crystal  case  theory  remark  result
amorphous In-Zn-O with In:Zn = 5:1  In atom (bonded to 5 O and 1 H; to 6 O without the defect; 1.91 Å from the defect) at an O vacancy holding two H (charge +2; as one H on metal and a hydroxyl; the missing O was bonded to 2 In and 1 Zn; nearest metals Zn at 1.9 Å, In at 2.3 Å, In at 2.5 Å, Zn at 2.7 Å and In at 3.4 Å)  HSE06 on r2SCAN geometries  such values missed their lab check, which had only other elements; a learned potential made the glass  quadrupole coupling C_Q of ¹¹⁵In -169 MHz
amorphous In-Ga-O with In:Ga = 2:1  In atom (bonded to 6 O; 3.74 Å from the defect) at an O vacancy holding two H (charge 0; as two H on metals; the missing O was bonded to 2 In and 1 Ga; nearest metals Ga at 1.9 Å, In at 2.0 Å, In at 2.1 Å, In at 3.4 Å and In at 3.8 Å)  r2SCAN meta-GGA  such values missed their lab check, which had only other elements; a learned potential made the glass; the structure isn't a minimum in HSE06; includes a lasting rearrangement of the glass; the sign means little, as η is near 1  quadrupole coupling C_Q of ¹¹⁵In 289 MHz; field-gradient asymmetry η 0.95
amorphous In-Ga oxide (In:Ga = 3:1)  In atom (bonded to 6 O; 3.90 Å from the defect) at an O vacancy holding one H (charge +1; as H on metal; the missing O was bonded to 4 In; nearest metals In at 1.9 Å, In at 2.3 Å, In at 2.6 Å, In at 2.8 Å and In at 3.3 Å)  r2SCAN meta-GGA  such values missed their lab check, which had only other elements; a learned potential made the glass  quadrupole coupling C_Q of ¹¹⁵In -294 MHz; field-gradient asymmetry η 0.54
amorphous In-Ga-Zn-O (In:Ga:Zn = 3:1:1)  In atom (bonded to 5 O; 2.06 Å from the defect) at an O vacancy (charge +2; the missing O was bonded to 1 In, 1 Ga and 1 Zn; nearest metals In at 2.1 Å, Ga at 2.1 Å, Zn at 2.4 Å, In at 3.2 Å and Ga at 3.3 Å)  HSE06 on r2SCAN geometries  such values missed their lab check, which had only other elements; a learned potential made the glass  quadrupole coupling C_Q of ¹¹⁵In 145 MHz
amorphous In-Ga-Zn-O (In:Ga:Zn = 3:2:1)  In atom (bonded to 5 O at 2.05 to 2.27 Å), sample 4, generated by quenching, no defect introduced  r2SCAN with semicore states  such values missed their lab check, which had only other elements; a learned potential made the glass  quadrupole coupling C_Q of ¹¹⁵In 168 MHz
glassy In2O3  In atom (bonded to 6 O; 3.08 Å from the defect) at an O vacancy with one H 2.8 Å away (charge -1; as H on metal; the missing O was bonded to 4 In; the metals nearest to the vacant site are In at 1.8 Å, In at 2.1 Å, In at 2.1 Å, In at 2.6 Å and In at 3.7 Å)  HSE06 on r2SCAN geometries  such values missed their lab check, which had only other elements; a learned potential made the glass; it may ionize in a larger cell; metals trap two of the electrons, and in HSE06 such forms are almost never as stable as charge +1; the sign means little, as η is near 1  quadrupole coupling C_Q of ¹¹⁵In 180 MHz
amorphous In-Zn-O with In:Zn = 2:1  In atom (bonded to 5 O; 3.67 Å from the defect) at an O vacancy with one H 2.7 Å away (charge -1; as H on metal; the missing O was bonded to 3 In and 1 Zn; the metals nearest to the vacant site are In at 1.5 Å, In at 2.1 Å, Zn at 2.2 Å, In at 2.4 Å and In at 3.7 Å)  LAK on r2SCAN geometries  such values missed their lab check, which had only other elements; a learned potential made the glass; it may ionize in a larger cell; metals trap two of the electrons, and in HSE06 such forms are almost never as stable as charge +1  quadrupole coupling C_Q of ¹¹⁵In 213 MHz
amorphous In-Ga-Zn-O (In:Ga:Zn = 5:1:3)  In atom (bonded to 6 O at 2.16 to 2.57 Å), sample 6, generated by quenching, no defect introduced  LAK on r2SCAN geometries  such values missed their lab check, which had only other elements; a learned potential made the glass  quadrupole coupling C_Q of ¹¹⁵In -142 MHz
amorphous In-Zn-O with In:Zn = 1:1  In atom (bonded to 5 O; 3.80 Å from the defect) at an O vacancy with one H 3.4 Å away (charge -1; as H on metal; the missing O was bonded to 3 In and 1 Zn; the metals nearest to the vacant site are Zn at 1.6 Å, In at 1.9 Å, In at 1.9 Å, In at 2.8 Å and In at 3.4 Å)  HSE06 on r2SCAN geometries  such values missed their lab check, which had only other elements; a learned potential made the glass; it may ionize in a larger cell; metals trap two of the electrons, and in HSE06 such forms are almost never as stable as charge +1  quadrupole coupling C_Q of ¹¹⁵In -203 MHz
amorphous In-Ga-Zn-O (In:Ga:Zn = 2:3:1)  In atom (bonded to 6 O at 2.10 to 2.25 Å), sample 3, generated by quenching, no defect introduced  r2SCAN with semicore states  such values missed their lab check, which had only other elements; a learned potential made the glass  quadrupole coupling C_Q of ¹¹⁵In -157 MHz
amorphous In-Ga-Zn oxide (In:Ga:Zn = 2:1:3)  In atom (bonded to 5 O; 2.18 Å from the defect) at an O vacancy (charge 0; the missing O was bonded to 2 In and 1 Zn; nearest metals Zn at 1.3 Å, In at 2.1 Å, In at 2.2 Å, Ga at 2.9 Å and Ga at 3.0 Å)  r2SCAN meta-GGA  such values missed their lab check, which had only other elements; a learned potential made the glass  quadrupole coupling C_Q of ¹¹⁵In -257 MHz; field-gradient asymmetry η 0.58
amorphous In-Zn oxide (In:Zn = 1:3)  In atom (bonded to 5 O; 2.40 Å from the defect) at an O vacancy (charge +2; the missing O was bonded to 3 In and 1 Zn; nearest metals In at 2.0 Å, Zn at 2.3 Å, In at 2.4 Å, In at 2.7 Å and In at 3.5 Å)  LAK on r2SCAN geometries  such values missed their lab check, which had only other elements; a learned potential made the glass; includes a lasting rearrangement of the glass  quadrupole coupling C_Q of ¹¹⁵In 255 MHz
amorphous In-Ga-Zn oxide (In:Ga:Zn = 10:1:1)  In atom (bonded to 4 O; to 5 O without the defect; 2.61 Å from the defect) at an O vacancy (charge 0; the missing O was bonded to 2 In and 1 Ga; nearest metals In at 1.7 Å, Ga at 1.8 Å, In at 2.6 Å, Zn at 3.7 Å and Ga at 3.8 Å)  LAK on r2SCAN geometries  such values missed their lab check, which had only other elements; a learned potential made the glass  quadrupole coupling C_Q of ¹¹⁵In -306 MHz
amorphous In-Ga-Zn-O (In:Ga:Zn = 4:1:1)  In atom (bonded to 5 O; 2.83 Å from the defect) at interstitial H (charge -1; as a hydroxyl; nearest metals In at 2.6 Å, In at 2.7 Å, In at 2.8 Å, Zn at 3.2 Å and In at 3.2 Å)  LAK on r2SCAN geometries  such values missed their lab check, which had only other elements; a learned potential made the glass; it may ionize in a larger cell; metals trap two of the electrons, and in HSE06 such forms are almost never as stable as charge +1  quadrupole coupling C_Q of ¹¹⁵In 99 MHz